DFT results

## Zn-V co-doped wurtzite AlN with 8.33% Zn and 4.17% V on the cation sites, cell relaxed to zero stress, single Al42Zn4V2N48 SQS, lowest-energy polarization inversion path found with no imposed uniformity, 48 f.u.
HSE06 on r2SCAN+rVV10 geometries results
theoretical bandgap (at the transition state): 2.40 eV

## Al0.67Sc0.33N (wurtzite), Y content 8.33% of cation sites, cell relaxed to zero stress, single Al28Sc16Y4N48 SQS, lowest-energy polarization inversion path found with no imposed uniformity, 48 f.u.
HSE06 on r2SCAN+rVV10 geometries results
theoretical bandgap (at the transition state): 3.43 eV

## SrTiO3 (perovskite, 8 f.u. cell, 7 Sn in place of Ti), single quasirandom supercell with P-1 symmetry at zero stress
DD-PBE0 on r2SCAN+rVV10 geometries results
remark: not checked against measurements
theoretical bandgap: 4.58 eV

## Pca2₁ HfO2 with 25% Ce on the cation sites, no applied stress, one SQS realization with cell contents Hf24Ce8O64
HSE06 on r2SCAN+rVV10 geometries results
remark: not checked against measurements
theoretical bandgap (counting any defect levels): 3.76 eV

## La,Mo-codoped polar orthorhombic HfO2 (Pca2₁) with 12.5% La and 6.25% Mo on the cation sites, cell relaxed to zero stress, single Hf26La4Mo2O64 SQS, lowest-energy polarization inversion path found with no imposed uniformity, 32 f.u.
HSE06 on r2SCAN+rVV10 geometries results
theoretical bandgap (at the transition state): 3.29 eV

## aluminum and tantalum co-doped tetragonal-phase HfO2 (P42/nmc), at 12.5% and 12.5% of cation sites, respectively, no applied stress, one SQS realization with cell contents Hf24Al4Ta4O64
DFT-HSE06 results
remark: not checked against measurements; the tetragonal cell is distorted, and is tetragonal only on average
theoretical bandgap (counting any defect levels): 5.29 eV

## the 180° domain wall on (100) in polar orthorhombic (Pca21) HfO2, with the tetragonal pattern reversed and the polar layers in register, strained across the polar axis by 0% along a and +1.5% along b
HSE06 on r2SCAN+rVV10 geometries results
remark: not checked against measurements
theoretical bandgap (of a single domain, on the supercell's k-mesh): 6.08 eV
theoretical bandgap (with the walls, on the supercell's k-mesh): 6.06 eV
VBM position relative to the single-domain VBM: -0.03 eV
conduction band minimum relative to that of a single domain: -0.05 eV

## m-phase ZrO2 (P21/c) containing aluminum at 12.5% and tungsten at 6.25% of all cations, no applied stress, one SQS realization with cell contents Zr26Al4W2O64
r2SCAN+rVV10 results
remark: not checked against measurements
theoretical bandgap (counting any defect levels): 3.03 eV